| Formula | Space group | System | lab value | Theory | Result |
|---|---|---|---|---|---|
| TaNbC2 | P-3m1, #164 | - | - | PBE | DOS within ~0.2 eV of EF 0.440 states/eV per atom; average vF 4.238 10⁵ m/s |
| rock-salt TiN | Fm-3m | +2.4% uniaxial strain along [111], other dimensions held | - | MEAM (force field) | lowest zone-center optical phonon frequency (negative if imaginary) 524.3 cm-1 |
| rocksalt lead monoselenide | Fm-3m, #225 | at a pressure of 8 GPa | PbSe (Fm-3m) at ambient pressure: density 8.3 g/cm³; PbSe (cubic, Fm-3m) at ambient pressure: a = 6.124 Å (299 K) | PBEsol | unit-cell edge length a 5.869 angstrom; calculated density 9.404 g cm⁻³; average distance from each atom to its closest neighbor 2.934 angstrom; minimum distance from Pb to its nearest neighbors 2.934 angstrom; maximum distance from Pb to its first-shell neighbors 2.934 angstrom; volumetric strain -11.11 % |
| TaAl | P4/mmm | - | TaAl (phase not stated): formation enthalpy -19.2 kcal/mol (298 K) | PBE | formation energy per atom -0.23 eV per atom |